| Formula | Symmetry | Case | Functional | Remark | Result |
|---|---|---|---|---|---|
| Co3Fe2Ni3 | Pmmm | Pt(Co) (next to 2 Co, 4 Fe and 6 Ni), 16.7% Pt doping | PBEsol | doubtful: the average over energy may be far from the value at the Fermi level itself, and can even change the other way | density of states N(E) averaged over approximately EF ± 0.4 eV 0.873 states/eV per atom |
| S3Se5V2Zr2 | - | ultrathin sheet | PBEsol | - | density of states N(E) averaged over approximately EF ± 0.4 eV 0.450 states/eV per atom; spin polarization P close to the Fermi level 31.60 %; maximum local spin moment 0.907 Bohr magnetons |
| Heusler Co2MnSi | - | Al(Si), 1 out of 8 | PBEsol | - | density of states N(E) averaged over approximately EF ± 0.4 eV 0.389 states/eV per atom; net spin magnetization integrated over the cell 39 Bohr magnetons; maximum local spin moment 2.909 Bohr magnetons |
| In2MnNi4Re | P4/mmm | - | r2SCAN | - | density of states N(E) averaged over approximately EF ± 0.4 eV 0.674 states/eV per atom; spin polarization P close to the Fermi level -10.75 %; maximum local spin moment 3.932 Bohr magnetons |
| NiPt7 | Fmmm | near configuration | vdW-DF | - | density of states N(E) averaged over approximately EF ± 0.4 eV 1.612 states/eV per atom; spin polarization P close to the Fermi level -12.42 %; net spin magnetization integrated over the cell 2.928 Bohr magnetons; maximum local spin moment 0.639 Bohr magnetons |
| rutile-type ruthenia | - | P(O), 1 out of 16 | LDA | - | density of states N(E) averaged over approximately EF ± 0.4 eV 0.660 states/eV per atom |
| C2NbSi | Cm | Sb(Si) (site 2 of 2), (11-20) biaxial strain ε∥ = +1.2% (ordered-cell indexing), 12.5% Sb | PBE | - | density of states N(E) averaged over approximately EF ± 0.4 eV 0.318 states/eV per atom |
| NaZn13 | Fm-3c | neutral Zn vacancy (10-fold site), 28-atom cell | PBEsol | - | density of states N(E) averaged over approximately EF ± 0.4 eV 0.244 states/eV per atom |
| Hg2Sr3 | P4/mbm | - | r2SCAN | - | density of states N(E) averaged over approximately EF ± 0.4 eV 0.824 states/eV per atom |
| B2 ruthenium monoaluminide | - | vanadium dopant on an Al site, 1 out of 16 | PBEsol | - | density of states N(E) averaged over approximately EF ± 0.4 eV 0.683 states/eV per atom |
| BaPt5 | P6/mmm | - | r2SCAN | doubtful: the average over energy may be far from the value at the Fermi level itself, and can even change the other way | density of states N(E) averaged over approximately EF ± 0.4 eV 0.656 states/eV per atom |
| Ge2Si8W5 | I4mm | Nb(W) (site 5 of 5), 20% Nb doping | PW91 | - | density of states N(E) averaged over approximately EF ± 0.4 eV 0.197 states/eV per atom |
| HfN2Zr | R-3m | Hf(Zr)^{0}, 28-atom supercell | PBEsol | - | density of states N(E) averaged over approximately EF ± 0.4 eV 0.318 states/eV per atom |
| N4Nb3Ru | P3m1 | -0.75% biaxial strain in the (0001) plane | r2SCAN | - | density of states N(E) averaged over approximately EF ± 0.4 eV 0.442 states/eV per atom |
| alpha-Sr2CrO4 | I4/mmm | Al substituting for Cr, 1 in 5 | r2SCAN | - | density of states N(E) averaged over approximately EF ± 0.4 eV 0.316 states/eV per atom; spin polarization P close to the Fermi level 99.94 %; net spin magnetization integrated over the cell 7 Bohr magnetons; maximum local spin moment 1.473 Bohr magnetons |
| TaWS3Se | P3m1 | P substituting for S (site 1 of 3), 16.7% P | r2SCAN | - | density of states N(E) averaged over approximately EF ± 0.4 eV 0.231 states/eV per atom |